Calculated properties

Q: What does HSEsol+SOC give for NiTiSi4 [#22] (on the lattice of TiNiGe4)?
A: The theoretical band gap is 0.00 eV.